DFT results

r2SCAN-L run on Ga₂BAs₂Sb (space group Imm2, orthorhombic) finished: hole conductivity effective mass (directional harmonic mean) = 0.139 m_0
TASK run on Bi₂OS₂ (space group C2/m, monoclinic), two-dimensional crystal, 1L finished: E_vac − E_CBM = 2.49 eV
r2SCAN run on ordered Cd₀.₈Hg₀.₂Se₀.₂Te₀.₈ (space group I4̄, tetragonal) finished: formation energy from the elements = -0.53 eV/atom
r2SCAN run on MgLa₂Pd₃As₄ (space group P4̄m2, tetragonal), Va_Pd⁰ center (4-fold site), 40-atom host supercell, chemical potentials taken from the elemental phases finished: ΔE_f = 1.15 eV
HISS run on LaRhGe₂ (space group Cmcm, orthorhombic), Va_Rh⁰ center, 32-atom supercell finished: density of states N(E) averaged over approximately E_F ± 0.4 eV = 0.378 states/eV per atom
HSE06 run on ordered Hf₁.₅Ti₀.₅Ni₂GaBi (space group C2, monoclinic) finished: ΔE_mix vs. I4̄2d Hf₂Ni₂GaBi and I4̄2d Ti₂Ni₂GaBi = 7.362 meV/atom
AM05 run on CaAg₂Ge₂ (space group I4/mmm, tetragonal), Ge_Ag⁰ center, 25-atom host supercell, chemical potentials taken from the elemental phases (remark: doubtful: it includes the strain energy of another functional's geometry) finished: ΔE_f = 0.20 eV
PET-MAD-S 1.6 (machine-learned potential) run on La₃Al₄ (space group Immm, orthorhombic) (remark: doubtful: it relaxed to a cell whose proportions differ from the given one's by over 8%) finished: bulk elastic modulus = 45 GPa
r2SCAN run on zinc tungstate (ZnWO₄) (space group P2₁/c, monoclinic), (0 1 0)-oriented surface, thickness t = 9.3 Å finished: E_vac − E_VBM = 7.85 eV
HSE06+D3 run on Cu₂SnBr₆ (space group R3̄, rhombohedral) finished: calculated energy gap = 1.61 eV
HSE06 run on Zr₄GaSi (space group P4/mcc, tetragonal), (1 0 1)-oriented surface, thickness t = 8.3 Å (remark: doubtful: it includes the strain energy of another functional's geometry) finished: surface energy γ = 1.99 J/m^2
r2SCAN run on Sc₂VAlO₆ (space group R3, rhombohedral), Mn_V center, 1-in-4 replacement finished: calculated maximum gap around the Fermi energy = 1.374 eV, calculated energy gap between occupied and unoccupied states = 0.000 eV
HSE06 run on Fr₂CuF₅ (space group P4/mmm, tetragonal), Va_Fr⁰ center, 32-atom supercell finished: density of states N(E) averaged over approximately E_F ± 0.4 eV = 0.180 states/eV per atom, spin polarisation near the Fermi level = 96.68 %, total magnetization of the cell = 7 μ_B, highest spin magnetic moment among all atomic sites = 1.214 μ_B
r2SCAN+rVV10 run on CoAg (space group P3̄m1, trigonal), Fe_Co center (3-fold site), 25% Fe doping finished: density of states N(E) averaged over approximately E_F ± 0.4 eV = 0.598 states/eV per atom, spin polarisation near the Fermi level = -55.71 %, total magnetization of the cell = 8.694 μ_B, highest spin magnetic moment among all atomic sites = 3.059 μ_B
PBEsol run on RhPd₄ (space group R3̄m, rhombohedral), (101̄1)-oriented surface, thickness t = 7.1 Å finished: WF = 5.08 eV
PBEsol run on Y₂NBi (space group P4/nmm, tetragonal) finished: C33 = 133.4 GPa, C44 = 21.07 GPa, ν_VRH = 0.313
PET-MAD-S 1.6 (machine-learned potential) run on Ti₂TaCu₆ (space group P6/mmm, hexagonal) finished: volume = 13.3 Å³ per atom
BEEF-vdW run on ordered Ta₅Mo₀.₅W₀.₅Co₄ (space group I4/mmm, tetragonal) finished: density of states N(E) averaged over approximately E_F ± 0.4 eV = 1.145 states/eV per atom
HSE06 run on LaScTiIr₂ (space group I4̄m2, tetragonal) finished: density of states N(E) averaged over approximately E_F ± 0.2 eV = 0.750 states/eV per atom
r2SCAN run on chalcopyrite magnesium silicon phosphide (space group I4̄2d, tetragonal), Bi_Si center, 1-in-10 replacement finished: total magnetization of the cell = 1 μ_B, highest spin magnetic moment among all atomic sites = 0.115 μ_B
HSE06 run on Ba₂SrMg₃O₆ (space group C2, monoclinic) finished: volume = 16.3 Å³ per atom
MACE-MPA-0 (machine-learned potential) run on SrH₂PbO₂Br₂ (space group Cm, monoclinic) (remark: without LO-TO splitting) finished: highest Γ-point phonon frequency = 3672 1/cm
HSEsol run on Ba₂Ir₃O₈ (space group C2/m, monoclinic), Cl_O center (site 2 of 3), 1-in-16 replacement (remark: doubtful: the average over energy may be far from the value at the Fermi level itself, and can even change the other way) finished: density of states N(E) averaged over approximately E_F ± 0.4 eV = 0.190 states/eV per atom
HSE06 run on V₄Cr (space group R3̄m, rhombohedral) finished: density of states N(E) averaged over approximately E_F ± 0.2 eV = 1.004 states/eV per atom
r2SCAN run on Sc8CdAg3 (space group C2/m) finished: ρ_calc = 4.942 g/cm^3, mean nearest-neighbour (NN) spacing = 2.967 Å, a = 9.418 Å, length of lattice vector b = 9.421 Å, c lattice constant = 6.470 Å, conventional unit-cell parameter β = 111.3 deg
MACE-MPA-0 (machine-learned potential) run on Ba₂Sr₃CaO₆ (space group C2, monoclinic) finished: volume = 18.4 Å³ per atom
PBEsol run on KO3I (space group P21/m), (100) surface, 8.3 Å film finished: surface energy γ = 0.27 J/m^2
LDA run on ordered Cd₀.₂₅Zn₀.₇₅S (space group Cm, monoclinic), (0 1 0)-oriented surface, thickness t = 3.9 Å (remark: doubtful: it includes the strain energy of another functional's geometry) finished: surface energy γ = 0.45 J/m^2
r2SCAN run on NbPd₆Zn (space group P4/mmm, tetragonal), Va_Pd⁰ center (next to 2 Nb, 8 Pd and 2 Zn), 32-atom supercell finished: density of states N(E) averaged over approximately E_F ± 0.4 eV = 0.422 states/eV per atom
PET-MAD-S 1.6 (machine-learned potential) run on AuIn₃SnSb (space group Pmm2, orthorhombic), Ga_Sn center, 1-in-4 replacement finished: substitution energy = -0.11 eV
r2SCAN+rVV10 run on InGeTe (space group R3̄m, rhombohedral), Al_In center, 1-in-8 replacement finished: substitution energy = -0.22 eV
PBEsol run on CaPbTe₂ (space group P4/mmm, tetragonal) finished: bulk elastic modulus = 43 GPa